formula, space group, case, functional, remark, result
bare Al(111) substrate, -, "ordered monolayer of the carboxylic acid C7H6O2 (R-COOH → RCOO* + ½ H2, R = phenyl), areal density 3.63 nm⁻², 1-molecule supercell", BEEF-vdW on rev-vdW-DF2 geometries, this kind of calculation missed its lab check; such changes were mostly too negative; a thicker slab binds a little more weakly, change in work function on coating -1.55 eV
amorphous In-Ga-Zn oxide (In:Ga:Zn = 1:3:6), -, "O atom (neighbours Ga at 1.86 Å (which has 3 O), Zn at 1.93 Å (5 O), Zn at 1.99 Å (4 O); 3.92 Å from the defect) at an O vacancy holding one H (charge 0; as H on metal; the missing O was bonded to 2 Ga and 2 Zn; nearest metals Ga at 1.8 Å, Ga at 2.1 Å, Zn at 2.5 Å, Zn at 2.9 Å and Zn at 2.9 Å)", r²SCAN, a learned potential made the glass; this form is never the stable one in HSE06, net s spin on the atom (in its PAW sphere) 0.007 electrons; net p spin on the atom (in its PAW sphere) 0.073 electrons
a-GaZnO (Ga:Zn = 5:1), -, "O atom (bonded to 3 Ga; 3.35 Å from the defect) at an O vacancy (charge 0; the missing O was bonded to 3 Ga; nearest metals Ga at 1.5 Å, Ga at 1.7 Å, Ga at 2.4 Å, Ga at 3.1 Å and Ga at 3.4 Å)", r²SCAN, such values missed their lab check; a learned potential made the glass, quadrupole coupling C_Q of ¹⁷O 5.84 MHz; field-gradient asymmetry η 0.51
bare Co(0001), -, "ordered monolayer of the carboxylic acid C11H5F17O2 (R-COOH → RCOO* + ½ H2, R = 1H,1H,2H,2H-perfluorodecyl)", BEEF-vdW on rev-vdW-DF2 geometries, "not checked against measurements; a small difference, which magnifies errors", "reaction energy per added molecule (on going from 2.72 to 3.17 per nm², negative if favourable) -2.1 eV; reaction energy per added molecule (on going from 3.17 to 3.81 per nm², negative if favourable) -1.3 eV"
a-GaZnO (Ga:Zn = 1:5), -, "O atom (bonded to 1 Ga and 2 Zn; 2.72 Å from the defect) at an O vacancy (charge 0; the missing O was bonded to 1 Ga and 3 Zn; nearest metals Zn at 1.4 Å, Zn at 1.8 Å, Zn at 1.9 Å, Ga at 3.0 Å and Zn at 3.4 Å)", HSE06 on r2SCAN geometries, such values missed their lab check; a learned potential made the glass; includes a lasting rearrangement of the glass, quadrupole coupling C_Q of ¹⁷O 3.34 MHz
polar orthorhombic ZrO2 (space group 29) with cation-site In at 6.25% and compensating O vacancies on 1.56% of the O sublattice, -, "(001) film biaxially strained by +2%, one Zr30In2O63 SQS, P reversal in 32 f.u., lowest path found, path unconstrained", r2SCAN+rVV10, not checked against measurements; the path passes a structure below both polar states; the saddle is unconfirmed, switching barrier 12.9 meV per formula unit
"breaking of the W-O bond in a cluster model of WO3, WO2(OH)-OWO2OH, on reaction with HF in the aqueous phase", -, "microsolvated by 3 extra waters, 1 mol/L etchant, metal binds the entering ligand first", DLPNO-CCSD(T)/CBS//B3LYP-D4 plus ωB97M-V/SMD solvation, "this method missed its lab check; the change with temperature is unreliable; the metal has fewer neighbors than in many solids, so may react far more easily than its film; the metal may hold too few waters; ωB97M-V's barriers on metals are below measured ones; forms with a further bridge, which can be much lower, were left out", "log10 of the Eyring rate per bond in s⁻¹ (80 °C, 1 mol/L of etchant) 3.3"
β-Ga2O3, No. 12, "Zn incorporated on the Ga sublattice paired with Zr incorporated on the Ga sublattice, energetically preferred configuration in each charge state", HSE, not checked against measurements, relaxation volume (charge 0) 12.2 Å³; slope of the formation energy with tensile biaxial strain in the (001) plane (charge 0) -187 meV/%; slope of the formation energy with tensile strain under uniaxial stress along [100] (charge 0) -44 meV/%
"4H-SiC(0001), with one H on each top Si atom", -, "etch step (*C)3Si• + HCl(g) → (*C)3SiCl + H(g) (the dangling bond taking Cl from HCl), 0.98 nm² cell", r2SCAN+rVV10, not checked against measurements; on the hexagonally stacked one of this polytype's two terraces, "adsorption energy before reaction (negative if bound) -0.13 eV; reaction energy (from the separated reactants to the separated products) -0.27 eV; reaction energy (from the separated reactants to the adsorbed products, before desorption) -0.30 eV; desorption energy of the gaseous product 0.02 eV"
the gas-phase protolysis SiH2I2 + H2O2 → SiH2IOOH + HI, -, -, ωB97M-V//ωB97X-D3(BJ), "this method missed its lab check on activation energies; part of the path wasn't followed, so the barrier may be higher", "activation enthalpy at 298 K (from separated reactants, singlet path) 51.3 kJ/mol"
rock salt GaN with Be on 16.7% of the cation sites and Ti on 16.7% of the cation sites, -, "stress-free, one quasi-random Ga32Be8Ti8N48 cell", r2SCAN+rVV10, -, mean Bader charge of Ga 1.75 e; mean Bader charge of Ti 2.10 e; mean Bader charge of Be 1.73 e; mean Bader charge of N -1.81 e
"Si(110), with one H on each top Si atom", -, "etch step (*Si)(*SiH)2SiBr + H2O(g) → (*Si)(*SiH)SiBr(OH) + *SiH2 (H2O breaking the Si-Si chain bond), 1.25 nm² cell", transition-state theory on RPBE//r2SCAN+rVV10, r2SCAN+rVV10 missed its lab check on barriers, "log10 of the rate of crossing the barrier in s⁻¹ (from the gas at 1 Torr, per free site, 25 °C) -40.6; log10 of the rate of crossing the barrier in s⁻¹ (from the gas at 1 Torr, per free site, 250 °C) -22.2; log10 of the rate of crossing the barrier in s⁻¹ (from the gas at 1 Torr, per free site, 600 °C) -12.2"
adsorbate-free Pt(111), -, "C atom (in C6H5CoO; bonded to H, 2 C and Co; one of 5 alike) of the adsorbed product of the step CoCp(CO)2 → Co(C5H5)(CO)* + CO*, coverage 0.94 × 10¹⁴ cm⁻²", r2SCAN on r2SCAN+rVV10 geometries, not fully relaxed in its magnetic state; the product may have lower forms, "Bader charge of C (ground state) -0.13 e; Bader charge of C (with the core hole, counting its charge) -1.24 e; adsorbate's gain of Bader electrons with the core hole (which overstates the charge transfer) 0.84; range of the initial-state C 1s shifts over the like atoms (highest less lowest) 0.15 eV"
polar orthorhombic HfO2 (space group 29) with cation-site Gd at 12.5% and compensating O vacancies on 3.12% of the O sublattice, -, "film orientation (111), biaxial strain 0%, one Hf28Gd4O62 SQS, switching path: uniform, via Pbcm, oxygen through the cation planes", GGA-PBEsol, not checked against measurements, "switching barrier 176.8 meV per formula unit; energy of the reversed state relative to the start, with the dopants left in place 24.0 meV per formula unit; spontaneous polarization (half the charge switched along c) 69.4 μC/cm²"
reaction Ti(N(CH3)2)3(Cp)* → Ti(CH3NCH2)(N(CH3)2)2(Cp)* + H* on Si-terminated C54-TiSi2(111) precovered with 17.6 Ti per nm², -, cell cross-section 1.82 nm^2, RPBE//rev-vdW-DF2, the program warned about an electronic state; an adsorbed state may be short-lived, activation barrier from the adsorbed reactant 0.62 eV
cubic TaC, No. 225, "vacancy-assisted Bi migration, replacing carbon, with a carbon-site vacancy as its partner", r²SCAN, this method missed its lab check; may not be converged with the cell's size, activation energy of diffusion at a fixed vacancy concentration 3.48 eV